Calculated properties

[r²SCAN] TcMg2LiN4 [Pnma, orthorhombic]: theoretical Kane energy of the transition across the least direct gap = 0.19 eV
[r²SCAN] hexagonal indium zinc sulfide [P3m1, trigonal]: theoretical Kane energy of the transition across the least direct gap = 0.69 eV, theoretical height of the onset of absorption above the band gap = 0.68 eV
[r²SCAN+rVV10] ScAlCO [R-3m]: theoretical Kane energy of the transition across the least direct gap = 0.07 eV
[r²SCAN] SnGeSe2 [Cm, monoclinic]: theoretical Kane energy of the transition across the least direct gap = 1.12 eV
[r²SCAN] SbSeBr (antimony selenobromide) [Pnma, orthorhombic]: theoretical Kane energy of the transition across the least direct gap = 0.26 eV
[r²SCAN+rVV10] ZrCuLiS3 [Cmc21, orthorhombic], gap: HSE06, wavelength: 589, thickness: 500: theoretical Kane energy of the transition across the least direct gap = 0.30 eV
[r²SCAN+rVV10] SnMgNa5Sb [Pmmn, orthorhombic]: theoretical Kane energy of the transition across the least direct gap = 2.85 eV, theoretical height of the onset of absorption above the band gap = 0.12 eV
[r²SCAN] Li2B2S5 [Cmcm, orthorhombic]: theoretical Kane energy of the transition across the least direct gap = 0.00 eV